DFT results

Q: What does r2SCAN meta-GGA give for Zr substituting for Al at the Σ9 (221)[1-10] symmetric tilt grain boundary in CsCl-type NiAl (one Zr atom per 0.25 nm² of boundary, pulled along its normal at 0 K with the lateral lattice held, 56-site bicrystal 4.0 Å across at its narrowest with boundaries 14 Å apart) (remark: not checked against measurements; a lower structure of the boundary may exist; the boundary with Zr gave way in part first, so it may depend much on the loading steps; too small to tell from the scatter between runs)?
A: The change in ideal tensile strength relative to the clean grain boundary is -3.1 %.

Task: estimate the r²SCAN on HSE06 geometries result for a defect pair of an As dopant on a Si site and H at an interstitial site (As<sub>Si</sub>–H<sub>i</sub>) in α-quartz silica (charge -1, spin 1/2, about C1 symmetry, nucleus: O with 1 H at 0.97 Å and 1 Si at 1.60 Å, 3.01 Å from the atom with the most spin) (remark: this charge is never the stable one).
Answer: e²qQ/h for ¹⁷O -7.17 MHz and spin density integrated over the atom's Voronoi cell 0.018 electrons